a-SiO2, one CH4 molecule, closest guest–host pair H···O at 2.14 Å, in one cell's bottleneck, bounded by a ring of 8 Si plus 8 O and centred 2.02 Å from the nearest atom of the glass without the guest by transition-state theory on r²SCAN+rVV10 (remark: not checked against measurements; a learned potential made the glass; uncertain by an order of magnitude or more; a real film may be far more permeable) → log10 of the permeability in mol/(m s Pa) (that cell's, dilute gas, 25 °C) -41.3, log10 of the permeability in mol/(m s Pa) (that cell's, dilute gas, 200 °C) -31.6, log10 of the permeability in mol/(m s Pa) (that cell's, dilute gas, 400 °C) -26.6, log10 of the permeability in mol/(m s Pa) (that cell's, dilute gas, 900 °C) -21.4
OSG network (SiCOH) of composition Si27C18O45H54 with 1.5 silicon atoms per CH3 group, one H2 molecule, at the limiting aperture of a single model cell, centered 1.9 Å from the closest atom of the undeformed glass, with a nearest contact of 2.34 Å from diffusant H to network H by transition-state theory on r²SCAN+rVV10 (remark: not checked against measurements; the glass is a bond-switching model; uncertain by an order of magnitude or more; a real film may be far more permeable) → log10 of the permeability in mol/(m s Pa) (that cell's, dilute gas, 25 °C) -13.7, log10 of the permeability in mol/(m s Pa) (that cell's, dilute gas, 200 °C) -13.1, log10 of the permeability in mol/(m s Pa) (that cell's, dilute gas, 400 °C) -12.8
amorphous carbon-doped silicon oxide (SiCOH) with a methyl/Si molar ratio of one third (represented by Si30C10O55H30), one NH3 molecule, bottleneck of one cell, d(center–nearest atom) = 1.25 Å in the unperturbed host, guest–host d_min = 2.10 Å for H···O by transition-state theory on r²SCAN+rVV10 (remark: not checked against measurements; the glass is a bond-switching model; may hold only below about 10^5 Pa; a lower path may be missing; uncertain by an order of magnitude or more; a real film may be far more permeable) → log10 of the permeability in mol/(m s Pa) (that cell's, dilute gas, 25 °C) -22.0
amorphous silicon oxycarbide with 9% C and no H (modelled as Si42C10O64), one CO2 molecule, at one cell's bottleneck, centred 2.83 Å from the nearest atom of the undisturbed glass, closest contact C to O 2.84 Å by transition-state theory on r²SCAN+rVV10 (remark: not checked against measurements; the glass is a bond-switching model; for the intact gas, which may also react with the glass; one of the path's saddles is unconfirmed, so the barrier may be too low; uncertain by an order of magnitude or more; a real film may be far more permeable) → log10 of the permeability in mol/(m s Pa) (that cell's, dilute gas, 200 °C) -12.1, log10 of the permeability in mol/(m s Pa) (that cell's, dilute gas, 400 °C) -12.8, log10 of the permeability in mol/(m s Pa) (that cell's, dilute gas, 900 °C) -13.4